DFT results

Crystal	Space group	Functional	Result
Ba₂SiAl	No. 160	PBEsol	density 3.810 g/cm³; mean distance to the nearest neighbour 2.956 Å; lattice constant a 4.273 Å; lattice constant c 27.26 Å; mean distance from the Si site to its 3 nearest neighbours 2.467 Å
Ca3Cd2	Immm	PBEsol	density 3.765 g/cm³; mean distance to the nearest neighbour 3.089 Å; lattice constant a 5.067 Å; lattice constant b 6.813 Å; lattice constant c 8.817 Å; mean distance from the Cd site to its 9 nearest neighbours 3.275 Å